hexagonal LaRuP in P6_3/mmc | TM | volume: 20.1 Å³ per atom
argyrodite Li6PO5Br | r²SCAN | volume: 10.9 Å³ per atom
orthorhombic aluminum vanadate (AlVO4) in Cmcm | r²SCAN+rVV10 | volume: 10.6 Å³ per atom
rhombohedral In6GaP3As4 in R3m | PBEsol | volume: 26.2 Å³ per atom